Calculated properties

the reaction CHCHCCH2O* + O* → CCHCCH2O* + OH* on Ru(10-11)
functional: RPBE//rev-vdW-DF2
E_act vs. separately adsorbed reactants: 1.41 eV

gas-phase dissociative ionization e⁻ + Hf(NMe2)2(OMe) → Hf(NMe2)2 + OCH3⁺ (rearranged) + 2 e⁻
functional: PBE0-D3(BJ)//ωB97X-D3(BJ)
remark: not checked against measurements
E_th (thermochemical, 0 K): 12.27 eV

diamond cubic Si, O_Si, ground-state structure at each charge state q
functional: DD-r2SCAN
lowest principal value of the elastic dipole tensor for q = -1, E_F = E_VBM (positive = expansive): -16.7 eV
median eigenvalue of P_ij for q = -1 and E_F = E_v (positive = lattice expansion): -5.5 eV
elastic dipole tensor, max. principal value (q = -1, E_F at VBM, > 0 for expansion): 1.4 eV

amorphous Al₂O₃ at a coverage of 7.2 OH/nm² after conversion of one O-H* site to O-Mo(NᵗBu)₂(NMe₂)* by Mo(NᵗBu)₂(NMe₂)₂ with release of HNMe₂, reaction Mo(NtBu)2(NMe2)* + H2 → MoH(NtBu)2* + HNMe2, lateral cell area: 2.22 nm²
functional: optB88-vdW//r2SCAN+rVV10
remark: not checked against measurements; one patch of a glass that a learned potential made; the precursor's own reaction is doubtful; the slab has a lower form
ΔE‡ (from the adsorbed state): 1.33 eV
ΔE_TS (vs. separated reactants): 1.23 eV
reaction energy with the products still adsorbed, referenced to the separated reactants: 0.20 eV
reaction energy between isolated reactants and isolated products: 1.48 eV
reaction energy for desorption of the gaseous product: 1.29 eV

clean W(110) surface, surface W atom (bonded to 10 W, and to Cl of the adsorbate; level with the adsorbate-free surface's top heavy atom; one of 10 alike) beside the adsorbed product of the step MoCl3* → MoCl2* + Cl* (earlier: MoCl5 dissociates at its bond to Cl, then the fragment gives Cl to the face), coverage 0.88 × 10¹⁴ cm⁻²
functional: PBEsol ΔSCF on r2SCAN+rVV10 geometries
remark: its lab check passed, but had no case like this; one Cl had left the Mo atom beforehand, which the equation doesn't show; the product may have lower forms
W 4f7/2 binding energy (referenced to the Fermi level, calibrated to one measured line): 31.20 eV
W 4f7/2 binding energy shift relative to the substrate peak: -0.19 eV

polar orthorhombic Hf₀.₅Zr₀.₅O₂(001) thin film (space group Pca2_1) with cobalt-terminated CoSi₂(001) top and bottom electrodes shorted together, 8 cation planes thick, ordered alloy, fluorite-type CoSi2 strained to fit the film, abrupt single-domain model, polarization counted from cubic fluorite, polarized from bottom to top, with one O moved from the film's outermost layer into the electrode at the bottom interface, one per 53 Å², neutral cell
functional: PBEsol with a finer k-mesh on r2SCAN+rVV10 geometries
remark: not checked against measurements; the electrode is strained by up to 5.1%; an unfinished lab check has two electrodes in the wrong order
O transfer energy from the film into the electrode: 2.51 eV

amorphous Si₃N₄ with 4.3×10¹⁴ cm⁻² NH₂ and 4.3×10¹⁴ cm⁻² NH, reaction N-H* + HfCp2Cl2 → N-Hf(C5H5)Cl2* + CpH (HfCp2Cl2 = dichlorobis(cyclopentadienyl)hafnium), lateral cell area: 1.16 nm²
functional: r2SCAN+rVV10
remark: this method missed its lab check on barriers; a higher saddle may lie on the way; its edge-sharing tetrahedra may be unusually reactive; one patch of a glass that a learned potential made; the adsorbed and transition states count from slightly different forms of the surface; the slab has a lower form
ΔE‡ (from the adsorbed state): 1.79 eV

bare, unpassivated (110) RuAl, surface Ru atom (bonded to 6 Al and 4 Ru, and to 2 C and Ru of the adsorbate; 0.2 Å above the adsorbate-free surface's top heavy atom) beside reacted Ru(EtCp)2 (split into C14H17Ru (on Al and Ru) and H (on Ru)), coverage 1.00 × 10¹⁴ cm⁻²
functional: r2SCAN on r2SCAN+rVV10 geometries
remark: other products may be lower
ground-state QTAIM charge of Ru: -1.29 e
QTAIM charge of Ru in the presence of the core hole, including the hole's charge: -1.23 e